DFT results

Compound; Symmetry; System; Functional; Median optical excitation energy [eV]; Total energy per atom referenced to zero strain [meV per atom]; Average in-plane normal stress (+ tensile, − compressive) [GPa]
Pb6S2SeTe3; C2/m; +1.5% biaxial strain in the (001) plane; DFT (PBEsol); 2.151; 2.786; 1.004